Within r²SCAN+rVV10 with HSE06 band edges, LaH2(110) [Fm-3m] on an AlInAs2(112) [P-4m2] [zincblende (110)] substrate (remark: this method failed a lab check: a barrier's change between two metals on one substrate) is found to have an E_c − E_F at the interface of 0.11 eV and an E_F − E_v at the interface of 1.29 eV.
an AlSb/In0.875Ga0.125As0.6875Sb0.3125 heterostructure, strained to GaSb (001) was studied in HSE06 + spin-orbit coupling, where its conduction band discontinuity ΔE_c (positive if higher in the second layer) equals -1.279 eV, its valence band discontinuity ΔE_v (positive if higher in the first layer) equals -0.126 eV, its theoretical band gap E_g of the first layer equals 1.456 eV and its theoretical band gap E_g of the second layer equals 0.050 eV.
Within HSE06 + spin-orbit coupling, a Ge0.9375Sn0.0625/Si heterostructure, strained to Si0.5Ge0.5 (001) is found to have a conduction band discontinuity ΔE_c (positive if higher in the second layer) of -0.607 eV, a valence band discontinuity ΔE_v (positive if higher in the first layer) of 0.920 eV, a theoretical band gap E_g of the first layer of 0.479 eV and a theoretical band gap E_g of the second layer of 0.793 eV.
Within r²SCAN+rVV10 with HSE06 band edges, the Sb(0001)/corundum-type Ga2O3(01−12) interface is found to have an E_c − E_F at the interface of 1.79 eV.